Computed values

NiAl8MoTa2 (space group P3m1, trigonal) by SOGGA => D(E) averaged from about 0.4 eV below to about 0.4 eV above E_F 0.328 states/eV per atom
CaZn7O12 (space group Im-3), on the lattice of CaMn7O12 by DFT-PBEsol => D(E) averaged from about 0.4 eV below to about 0.4 eV above E_F 0.722 states/eV per atom
ZrB12 (space group Fm-3m, cubic) by OFR2 => D(E) averaged from about 0.4 eV below to about 0.4 eV above E_F 0.101 states/eV per atom
PtFeO4 (space group Imm2, orthorhombic) by GAM => D(E) averaged from about 0.4 eV below to about 0.4 eV above E_F 0.659 states/eV per atom, maximum spin magnetic moment on a single atom 3.809 μB
Ga3PAs2 (space group C2/m, monoclinic), C2/m configuration, 56% heteroatomic pairs by DFT-PBEsol => D(E) averaged from about 0.4 eV below to about 0.4 eV above E_F 0.467 states/eV per atom
CoScC (space group P4_2/mmc, tetragonal), FM ordering by DFT (LDA) => D(E) averaged from about 0.4 eV below to about 0.4 eV above E_F 0.676 states/eV per atom
Y6As2SbBi3 (space group C2/m, monoclinic), P = 3 GPa by DFT-r2SCAN => D(E) averaged from about 0.4 eV below to about 0.4 eV above E_F 0.129 states/eV per atom
Sn2Rh (space group Pnma, orthorhombic) by DFT-r2SCAN => D(E) averaged from about 0.4 eV below to about 0.4 eV above E_F 0.442 states/eV per atom
Pd9Mn7 (space group I4/mmm, tetragonal) by DFT-HSE06 => D(E) averaged from about 0.4 eV below to about 0.4 eV above E_F 0.190 states/eV per atom, DOS spin polarization near E_F 12.99 %, maximum spin magnetic moment on a single atom 4.532 μB
Hf4Ag3Au5 (space group I4mm) by MS0 => D(E) averaged from about 0.4 eV below to about 0.4 eV above E_F 0.381 states/eV per atom
NiNb7 (space group R-3m, rhombohedral), +1% axial strain along [11-20] at fixed cross-section by DFT-r2SCAN => D(E) averaged from about 0.4 eV below to about 0.4 eV above E_F 0.952 states/eV per atom, energy relative to the unstrained structure 1.227 meV per atom, applied uniaxial stress (σ > 0 for tension) 2.308 GPa
Fe2BaN4O14 (space group C2/c, monoclinic) by PBEsol+SOC => D(E) averaged from about 0.4 eV below to about 0.4 eV above E_F 0.351 states/eV per atom, maximum spin magnetic moment on a single atom 3.602 μB, max. abs. orbital moment on a single atom 0.119 μB
Pb3GeSn2 (space group P3m1) by DFT-r2SCAN => D(E) averaged from about 0.4 eV below to about 0.4 eV above E_F 0.238 states/eV per atom
Zr2Ti2W3N7 (space group R3m) by DFT-PBEsol => D(E) averaged from about 0.4 eV below to about 0.4 eV above E_F 0.455 states/eV per atom
Al4AgCo2Ir (space group C2, monoclinic) by HISS => D(E) averaged from about 0.4 eV below to about 0.4 eV above E_F 0.289 states/eV per atom
GeIrSi (space group Pnma, orthorhombic) by DFT (LDA) => D(E) averaged from about 0.4 eV below to about 0.4 eV above E_F 0.358 states/eV per atom
γ-In4Au9, -1.5% (001) biaxial strain by DFT-PBEsol => D(E) averaged from about 0.4 eV below to about 0.4 eV above E_F 0.215 states/eV per atom, energy relative to the unstrained structure 4.342 meV per atom, average in-plane stress (tensile positive) -2.346 GPa
InV4NiSe8 (space group F-43m) by DFT (LDA) => D(E) averaged from about 0.4 eV below to about 0.4 eV above E_F 0.512 states/eV per atom, DOS spin polarization near E_F -14.20 %, maximum spin magnetic moment on a single atom 1.455 μB
Zn3Mg3Ni4Sr2 (space group P6/mmm, hexagonal) by LDA (VWN) => D(E) averaged from about 0.4 eV below to about 0.4 eV above E_F 0.519 states/eV per atom
PbCuHf (space group Pnma, orthorhombic), +2% (100) biaxial strain by DFT (LDA) => D(E) averaged from about 0.4 eV below to about 0.4 eV above E_F 0.542 states/eV per atom
La4AgSe7 (space group C2/m) by WC => D(E) averaged from about 0.4 eV below to about 0.4 eV above E_F 0.098 states/eV per atom
Cu3SrO4 (space group Pm-3n, cubic), at the lattice parameters of CaCu3O4 by DFT-PBEsol => D(E) averaged from about 0.4 eV below to about 0.4 eV above E_F 0.398 states/eV per atom
TiCo6Si4 (space group P-6m2, hexagonal), P = 4 GPa by DFT-PBEsol => D(E) averaged from about 0.4 eV below to about 0.4 eV above E_F 0.739 states/eV per atom
RhNiPt2Al4 (space group Imm2) by SG4 => D(E) averaged from about 0.4 eV below to about 0.4 eV above E_F 0.428 states/eV per atom
Al5Pd2NiCo2 (space group P-1, triclinic) by r²SCAN+rVV10 => D(E) averaged from about 0.4 eV below to about 0.4 eV above E_F 0.525 states/eV per atom
Sn5Au6 (space group C2/m, monoclinic) by HSEsol => D(E) averaged from about 0.4 eV below to about 0.4 eV above E_F 0.330 states/eV per atom
TaMo2TiS8 (space group P-6m2, hexagonal) by GFN1-xTB (tight binding) (remark: doubtful: it relaxed to a cell whose proportions differ from the given one's by over 8%) => D(E) averaged from about 0.4 eV below to about 0.4 eV above E_F 0.416 states/eV per atom
Ni2PtFe3 (space group Pmma, orthorhombic) by rev-vdW-DF2+SOC => D(E) averaged from about 0.4 eV below to about 0.4 eV above E_F 0.859 states/eV per atom, maximum spin magnetic moment on a single atom 2.694 μB, max. abs. orbital moment on a single atom 0.064 μB
MgV2ZrO6 (space group R3), spins alternating (0001) planes by DFT-r2SCAN (remark: doubtful: the run may have ended in a false, metastable or unconverged electronic or spin state) => D(E) averaged from about 0.4 eV below to about 0.4 eV above E_F 0.761 states/eV per atom, DOS spin polarization near E_F -1.16 %, maximum spin magnetic moment on a single atom 1.767 μB, ΔE with respect to the FM-initialized state 255.0 meV per V atom
Ni2UGe2 (space group I4/mmm, tetragonal), +2% (100) biaxial strain by SCAN+rVV10 => D(E) averaged from about 0.4 eV below to about 0.4 eV above E_F 1.639 states/eV per atom, maximum spin magnetic moment on a single atom 2.236 μB
In3Pd4 (space group R-3, rhombohedral), +1.5% strain applied along the [1-100] axis by DFT-r2SCAN => D(E) averaged from about 0.4 eV below to about 0.4 eV above E_F 0.347 states/eV per atom, energy relative to the unstrained structure 0.808 meV per atom, applied uniaxial stress (σ > 0 for tension) 1.003 GPa
AgNi4Se8 (space group F-43m, cubic), +0.8% strain applied along the [111] axis by MS0 => D(E) averaged from about 0.4 eV below to about 0.4 eV above E_F 0.519 states/eV per atom